We ran GFN1-xTB (tight binding) on zinc-blende SiGe (F-43m) and found that its shear modulus (Hill average) is 38.98 GPa, its Young's modulus (Hill average) is 99.93 GPa, its energy relative to the I-4m2 structure is 20.81 meV/atom, its Poisson's ratio (Hill average) is 0.282 and its Vickers hardness (empirical estimate) is 5.886 GPa.

We ran PET-OMat-S (machine-learned potential) on Bi2RuFeO6 (R3) and found that its shear modulus (Hill average) is 33.03 GPa, its Young's modulus (Hill average) is 89.59 GPa, its elastic constant C11 is 186.8 GPa, its elastic constant C12 is 127.0 GPa, its elastic constant C13 is 70.57 GPa and its elastic constant C33 is 104.3 GPa.

When La4CuAlO8 (C2/m) is calculated with MACE-MPA-0 (machine-learned potential), the shear modulus (Hill average) is 50.60 GPa, the Young's modulus (Hill average) is 133.3 GPa, the Poisson's ratio (Hill average) is 0.317, the longitudinal speed of sound in a polycrystal is 5.340 km/s, the transverse speed of sound in a polycrystal is 2.764 km/s and the elastic Debye temperature is 383.4 K.

When Ni2AgInBi (P3m1) is calculated with SevenNet-0 (machine-learned potential), the shear modulus (Hill average) is 19.38 GPa, the Young's modulus (Hill average) is 54.14 GPa, the elastic constant C11 is 118.9 GPa, the elastic constant C12 is 79.96 GPa, the elastic constant C13 is 67.17 GPa and the elastic constant C33 is 119.9 GPa.

We ran PET-OMAD-S (machine-learned potential) on TlGaSeTe (Fmmm, no. 69) and found that its shear modulus (Hill average) is 12.34 GPa and its Young's modulus (Hill average) is 32.11 GPa.

When In2TeS (R-3m, no. 166) is calculated with PET-MAD-S 1.6 (machine-learned potential), the shear modulus (Hill average) is 20.48 GPa, the Young's modulus (Hill average) is 53.90 GPa, the elastic constant C11 is 74.17 GPa, the elastic constant C12 is 37.09 GPa, the elastic constant C13 is 35.49 GPa and the elastic constant C33 is 74.31 GPa.

When GaAlAsSb (P3m1, no. 156) is calculated with PET-OMAD-S (machine-learned potential), the shear modulus (Hill average) is 29.99 GPa, the Young's modulus (Hill average) is 76.23 GPa, the elastic constant C11 is 97.52 GPa, the elastic constant C12 is 38.39 GPa, the elastic constant C13 is 27.88 GPa and the elastic constant C33 is 116.2 GPa.

We ran MACE-MPA-0 (machine-learned potential) on Al8P7As (Pmm2) and found that its shear modulus (Hill average) is 43.63 GPa and its Young's modulus (Hill average) is 113.6 GPa.

When intermetallic Fe2CoNi (P4/mmm, no. 123) is calculated with EAM (force field) (remark: doubtful: it relaxed to a cell whose proportions differ from the given one's by over 8%), the shear modulus (Hill average) is 54.22 GPa, the Young's modulus (Hill average) is 145.8 GPa, the elastic constant C11 is 177.4 GPa, the elastic constant C12 is 145.9 GPa, the elastic constant C13 is 146.4 GPa and the elastic constant C33 is 177.7 GPa.

When inverse perovskite Sc3InC is calculated with PET-OMat-S (machine-learned potential), the shear modulus (Hill average) is 80.44 GPa, the Young's modulus (Hill average) is 188.2 GPa, the elastic constant C11 is 201.0 GPa, the elastic constant C12 is 42.11 GPa, the elastic constant C44 is 81.09 GPa and the Poisson's ratio (Hill average) is 0.170.

We ran GGA-PBEsol on half-Heusler ScAuSn (F-43m) and found that its shear modulus (Hill average) is 45.42 GPa, its Young's modulus (Hill average) is 118.2 GPa, its elastic constant C11 is 144.8 GPa, its elastic constant C12 is 75.90 GPa and its elastic constant C44 is 54.63 GPa.

When CuNi4FeS8 (F-43m) is calculated with MACE-MPA-0 (machine-learned potential), the shear modulus (Hill average) is 47.81 GPa, the Young's modulus (Hill average) is 125.2 GPa, the elastic constant C11 is 179.4 GPa, the elastic constant C12 is 74.67 GPa, the elastic constant C44 is 44.99 GPa and the Poisson's ratio (Hill average) is 0.310.

When Ti4Ni3P8 (titanium nickel phosphide) (P-4m2, no. 115) is calculated with PET-OMat-S (machine-learned potential), the shear modulus (Hill average) is 76.52 GPa, the Young's modulus (Hill average) is 194.2 GPa, the elastic constant C11 is 232.0 GPa, the elastic constant C12 is 92.39 GPa, the elastic constant C13 is 99.25 GPa and the elastic constant C33 is 213.1 GPa.

We ran PET-OMat-S (machine-learned potential) on Ti4WCN4 (P3m1) and found that its shear modulus (Hill average) is 150.3 GPa, its Young's modulus (Hill average) is 379.6 GPa, its elastic constant C11 is 510.5 GPa, its elastic constant C12 is 135.8 GPa, its elastic constant C13 is 110.9 GPa and its elastic constant C33 is 669.7 GPa.

We ran EAM (force field) on CoCu (P4/nmm) and found that its shear modulus (Hill average) is 57.01 GPa, its Young's modulus (Hill average) is 150.0 GPa, its elastic constant C11 is 242.3 GPa, its elastic constant C12 is 56.02 GPa, its elastic constant C13 is 113.9 GPa and its elastic constant C33 is 170.7 GPa.

We ran PET-OMat-S (machine-learned potential) on VTi2ZrN4 (P2/m) and found that its shear modulus (Hill average) is 141.8 GPa and its Young's modulus (Hill average) is 358.1 GPa.

We ran EAM (force field) on intermetallic Co2NiFe (I4/mmm, no. 139) and found that its shear modulus (Hill average) is 56.19 GPa, its Young's modulus (Hill average) is 151.1 GPa, its elastic constant C11 is 195.6 GPa, its elastic constant C12 is 140.1 GPa, its elastic constant C13 is 150.2 GPa and its elastic constant C33 is 183.7 GPa.

We ran PET-MAD-S 1.6 (machine-learned potential) on Zn4SeTe3 (I-42m, no. 121) and found that its shear modulus (Hill average) is 25.00 GPa, its Young's modulus (Hill average) is 64.22 GPa, its elastic constant C11 is 71.14 GPa, its elastic constant C12 is 38.78 GPa, its elastic constant C13 is 38.93 GPa and its elastic constant C33 is 71.53 GPa.

We ran GGA-PBE on Cd2BeS2Se (P3m1) and found that its shear modulus (Hill average) is 14.96 GPa, its Young's modulus (Hill average) is 41.19 GPa, its elastic constant C11 is 66.52 GPa, its elastic constant C12 is 46.93 GPa and its elastic constant C13 is 40.62 GPa.

We ran PET-OMAD-S (machine-learned potential) on Cd3PSb (Cmme, no. 67) and found that its shear modulus (Hill average) is 7.28 GPa and its Young's modulus (Hill average) is 20.58 GPa.

We ran PET-OMAD-S (machine-learned potential) on Y2CdS4 (I-42d) and found that its shear modulus (Hill average) is 25.56 GPa, its Young's modulus (Hill average) is 63.62 GPa, its elastic constant C11 is 71.34 GPa, its elastic constant C12 is 8.53 GPa, its elastic constant C13 is 33.94 GPa and its elastic constant C33 is 96.94 GPa.

We ran PET-MAD-S 1.6 (machine-learned potential) on Pb3PtS8 (lead platinum sulfide) (R-3m, no. 166) and found that its shear modulus (Hill average) is 21.36 GPa, its Young's modulus (Hill average) is 53.98 GPa, its elastic constant C11 is 61.71 GPa, its elastic constant C12 is 20.49 GPa, its elastic constant C13 is 22.14 GPa and its elastic constant C33 is 96.20 GPa.

We ran PET-OMat-S (machine-learned potential) on intermetallic Au2CuIn3Sn6 (P3m1, no. 156) and found that its shear modulus (Hill average) is 10.28 GPa, its Young's modulus (Hill average) is 28.79 GPa, its elastic constant C11 is 58.40 GPa, its elastic constant C12 is 43.41 GPa, its elastic constant C13 is 41.45 GPa and its elastic constant C33 is 62.67 GPa.

When Hg6SSe5 (P3m1, no. 156) is calculated with Stillinger-Weber (force field), the shear modulus (Hill average) is 19.61 GPa, the Young's modulus (Hill average) is 52.48 GPa, the elastic constant C11 is 81.90 GPa, the elastic constant C12 is 42.42 GPa, the elastic constant C13 is 38.23 GPa and the elastic constant C33 is 85.58 GPa.

When TiSi4C5 (I-4m2, no. 119) is calculated with PET-MAD-S 1.6 (machine-learned potential), the shear modulus (Hill average) is 121.8 GPa, the Young's modulus (Hill average) is 304.0 GPa, the elastic constant C11 is 435.5 GPa, the elastic constant C12 is 26.24 GPa, the elastic constant C13 is 136.1 GPa and the elastic constant C33 is 341.4 GPa.

When Ti3Co3GeSi2 (P-62m) is calculated with SevenNet-0 (machine-learned potential), the shear modulus (Hill average) is 53.85 GPa, the Young's modulus (Hill average) is 146.8 GPa, the elastic constant C11 is 233.0 GPa, the elastic constant C12 is 139.6 GPa, the elastic constant C13 is 153.8 GPa and the elastic constant C33 is 256.4 GPa.

We ran SevenNet-0 (machine-learned potential) on α-HGaO2 (Pnma, no. 62) and found that its shear modulus (Hill average) is 70.85 GPa, its Young's modulus (Hill average) is 181.7 GPa, its Poisson's ratio (Hill average) is 0.282, its longitudinal speed of sound in a polycrystal is 6.830 km/s, its transverse speed of sound in a polycrystal is 3.760 km/s and its elastic Debye temperature is 611.1 K.

When intermetallic Ag2CuSn (Pm, no. 6) is calculated with MACE-MPA-0 (machine-learned potential), the shear modulus (Hill average) is 18.90 GPa and the Young's modulus (Hill average) is 52.29 GPa.

We ran SevenNet-l3i5 (machine-learned potential) on CoNi3Ge2Si2 (Pm, no. 6) and found that its shear modulus (Hill average) is 45.43 GPa and its Young's modulus (Hill average) is 124.5 GPa.

When SnSiGe2 (P-4m2) is calculated with RPBE, the shear modulus (Hill average) is 37.22 GPa, the Young's modulus (Hill average) is 90.03 GPa, the elastic constant C11 is 104.1 GPa, the elastic constant C12 is 17.95 GPa, the elastic constant C13 is 32.49 GPa and the elastic constant C33 is 90.81 GPa.

We ran PET-MAD-S 1.6 (machine-learned potential) on SnGe7Pb4 (Cm) and found that its shear modulus (Hill average) is 21.00 GPa and its Young's modulus (Hill average) is 54.92 GPa.

When PtCoNiSi6 (platinum cobalt nickel silicide) (I4mm, no. 107) is calculated with PET-OMat-S (machine-learned potential), the shear modulus (Hill average) is 41.89 GPa, the Young's modulus (Hill average) is 114.7 GPa, the elastic constant C11 is 217.8 GPa, the elastic constant C12 is 91.24 GPa, the elastic constant C13 is 125.7 GPa and the elastic constant C33 is 201.3 GPa.